Simulation summary

Pt3CaB (P4mm), S_{B} defect, 1 out of 8; MACE-MPA-0 (machine-learned potential); ΔE_sub: 0.60 eV
Pd2AuAg2In2 (C2/m); MACE-MPA-0 (machine-learned potential); formation energy per atom: -0.23 eV atom⁻¹
AuCuCs2Cl6 (I4/mmm); r2SCAN meta-GGA; formation energy per atom: -1.34 eV atom⁻¹
Nb2WMo (P4/mmm), (110) surface, 4.5 Å film; DFT (PBEsol); specific surface energy: 2.95 J/m^2
Tl5F3Br2 (C2/m), S_{Br} defect, doped with 16.7% sulfur; rMS-RPBEl; M_tot per cell: 0.999 μ_B; maximum atom-resolved spin moment: 0.298 μ_B
NiHfGe (Pnma), (100) slab, 9.7-Å-thick slab; HSE06 hybrid DFT; calculated band gap Eg: 0.00 eV
monoclinic BaCO3 (P21/m), neutral Cu interstitial, 40-atom cell; HSE06 hybrid DFT; calculated largest energy gap near the Fermi level: 2.594 eV; calculated HOMO-LUMO energy gap ΔEHL: 1.505 eV; M_tot per cell: 1 μ_B; maximum atom-resolved spin moment: 0.308 μ_B
D022-Ni3Ti; AM05 (remark: doubtful: it includes the strain energy of another functional's geometry); formation energy per atom: -0.46 eV atom⁻¹; vs measured: Ni3Ti (P63/mmc): formation enthalpy -138.8 kJ/mol, or -0.35964 eV/atom (298 K)
Cr2Si2O7 (C2/m), Sn_{Cr} defect, 1 out of 6; r2SCAN meta-GGA (remark: not the ground state); maximum atom-resolved spin moment: 2.578 μ_B
CaF2-type platinum dialuminide, (311) slab, 7.1-Å-thick slab; r²SCAN+SOC; workfunction: 4.51 eV
Ba2Ir2SnSi (P4mm), Bi substituting for Sn, 1 in 4; HISS; DOS near EF (about ±0.4 eV): 0.466 states/eV per atom
Mn8Ge (I4/mmm); vdW-DF2; DOS near EF (about ±0.4 eV): 1.418 states/eV per atom
CuAuPd4 (P4/mmm), (101) slab, 10.7-Å-thick slab; DFT (PBEsol); workfunction: 4.96 eV
Ni2Ti6N (C2/m), (110) slab, 11.4-Å-thick slab; r2SCAN meta-GGA; DOS near EF (about ±0.2 eV): 0.851 states/eV per atom
Al3NiPt4Y2 (P-4m2), neutral V_{Al} defect (8-fold site), 30-atom supercell; r2SCAN meta-GGA; mean radial shift ⟨Δr⟩ of the defect's first neighbours (negative if inward): -0.010 Å; largest host-atom relaxation distance: 0.099 Å
PtAuBi2 (R-3m), (11-20) surface, 4.0 Å film; DFT (PBEsol); DOS near EF (about ±0.2 eV): 0.437 states/eV per atom